According to DFT-PBEsol, a (100) slab of RuMnBaP₂ [I4̄m2] (5.8 Å thick) has a magnetic moment of 0.49 μB per atom.
According to hybrid DFT (HSE06), IrBaCsH₆ [F4̄3m] has a ΔHf of -0.58 eV/atom.
According to DFT-PBEsol, a (001) slab of VHfO₄ [P2₁/c] (9.7 Å thick) has a WF of 5.19 eV.
According to vdW-DF2, a (010) slab of Sn₂ZnNiPt₂La₃ [Amm2] (12.9 Å thick) (remark: doubtful: the average over energy may be far from the value at the Fermi level itself, and can even change the other way) has an average DOS within approximately ±0.2 eV of the Fermi level of 0.738 states/eV per atom.
According to vdW-DF-C09, neutral V_Zr in ZrYSe₃ [P1̄] (relative to the pure elements, supercell of 30 atoms) (remark: doubtful: it includes the strain energy of another functional's geometry) has a defect formation enthalpy ΔHf of 1.80 eV.
According to hybrid DFT (HSE06), a (101) slab of ZnFeTa₄ [P4/mcc] (3.9 Å thick) has a calculated E_gap of 0.00 eV.
At the WC level, Hg_Li in lithium antimony hexafluoride (LiSbF₆) [R3̄] (1-in-4 replacement) (remark: doubtful) shows an energy of substitution of 4.96 eV.
At the HSEsol level, Ba2Pd4Zn3Ga [P-4m2] shows an average DOS within approximately ±0.4 eV of the Fermi level of 0.370 states/eV per atom.
According to DFT-PBEsol, a (100) slab of Fe₂UCSi [Cmcm] (5.5 Å thick) (remark: doubtful) has a WF of 4.15 eV.
According to DFT (r2SCAN), BiIn₄Ag₂SbTe₄ [C222] has a ΔHf of -0.29 eV/atom.
According to MGGAC, a (112̄0) slab of ordered Hf₀.₅Ti₀.₅VN₂ [R3m] (4.5 Å thick) has an average DOS within approximately ±0.2 eV of the Fermi level of 0.567 states/eV per atom.
At the WC level, Sr_Ta (site 1 of 2) in bismuth orthotantalate (BiTaO₄) [P1̄] (1-in-4 replacement) (remark: doubtful: it includes the strain energy of another functional's geometry) shows an energy of substitution of 6.67 eV.